First-principles data

According to HSE06 on r2SCAN geometries, an O atom (neighbours Ga at 1.83 Å (which has 4 O), Zn at 1.94 Å (4 O), In at 2.14 Å (5 O); H at 2.25 Å; 2.25 Å from the defect) at interstitial H (charge 0; as H on metal; nearest metals Zn at 1.7 Å, Ga at 2.1 Å, Zn at 2.8 Å, Ga at 3.2 Å and In at 3.4 Å) in amorphous InGaZnO4 (cooled at 3 K/ps) (remark: a learned potential made the glass; this form is never the stable one in HSE06) has an integrated s spin density within the atom's PAW sphere of 0.010 electrons and a p-orbital spin population in the atom's PAW sphere of 0.120 electrons.